First-principles data

Within PBE, NaNbSe2 (P63/mmc) is found to have a formation energy of -1.01 eV per atom. Within r2SCAN, Sm4Mg13Ni4Cd3 (Immm) is found to have a formation energy of -0.17 eV per atom. Within r2SCAN, MgMn2N2 (C2/m) is found to have a formation energy of -0.70 eV per atom. Within r2SCAN, HfTi8C (Cmmm) is found to have a formation energy of -0.17 eV per atom. BaPdH3 (Pm-3m) was studied in r2SCAN, where its formation energy equals -0.54 eV per atom. Within PBE, AlB3O6 (I212121) is found to have a formation energy of -2.49 eV per atom. H7P3O5Cl2 (P1) was studied in r²SCAN+D4, where its formation energy equals -1.05 eV per atom. Within r²SCAN+rVV10, NaAu3S2 (R-3m) is found to have a formation energy of -0.36 eV per atom. Within vdW-DF-cx, NbHSe2 (R3m) is found to have a formation energy of -0.80 eV per atom. Within PBE, TaRuOs (Pnma) is found to have a formation energy of -0.21 eV per atom. Within r2SCAN, SrPb (Cmcm) is found to have a formation energy of -0.72 eV per atom. Within PBE, ThAgTl (P63mc) is found to have a formation energy of -0.16 eV per atom. NdPb5Sb4 (R-3m) was studied in r²SCAN+rVV10, where its formation energy equals -0.22 eV per atom. LiBe(SO4)F (C2221) was studied in HSE06, where its formation energy equals -2.21 eV per atom. NiRhF7 (P-1) was studied in r²SCAN+U, where its formation energy equals -1.79 eV per atom. TiO2 (R-3m) was studied in r2SCAN, where its formation energy equals -3.16 eV per atom. Experimentally, TiO2 (TiO2 type) has a formation enthalpy of -945 kJ/mol.